Simulation summary

niobia (Nb₂O₅) (C2, No. 5) / HSE06 / theoretical E_gap 3.28 eV [observed: Nb2O5 (amorphous): band gap = 3.4 eV]
SmBN2 (R-3c), neutral N vacancy / r²SCAN (remark: 4f moments left out) / total magnetic moment change ΔM upon vacancy formation 1 μ_B
OsPtSb₆ (C2/m, No. 12), Hᵢ / r2SCAN+rVV10, against HSE06's band edges / defect formation energy of interstitial hydrogen in the +1 charge state for EF at the top of the valence band 0.82 eV
Li₆Ag₂Sn (R3̄m, No. 166) / PBEsol / bulk modulus 38 GPa
stannite Cu₂ZnSiTe₄ (I4̄2m, No. 121) / an optimally tuned hybrid (PBE-based) / tuned short-range Hartree–Fock exchange fraction 30.7 % / position variance ⟨r²⟩ − ⟨r⟩² of the tuning Wannier function 3.21 Å²
Ga₂AlAsTe₃ (Cc, No. 9) / r2SCAN+rVV10 / formation energy from the elements -0.43 eV atom⁻¹
CaCoSi4O10 (P4/ncc) / r2SCAN+U / bulk modulus 106 GPa
Ag₂SiTe₂Se (Cmc2₁, No. 36), (101) surface / r2SCAN+rVV10 / E_surf 0.35 J/m2